Calculated properties

Within r2SCAN, a (120) slab of CePd7Au4 (space group P-1, #2) is found to have a surface energy γ of 1.20 J m-2.
A (110) slab of V8Co (space group I4/mmm, #139) was studied in RPBE, where its ΔE_O (RPBE) equals -2.40 eV, its energy of adsorption of CO (GGA-RPBE) equals -2.23 eV and its RPBE adsorption energy of O relative to that of CO equals -0.18 eV.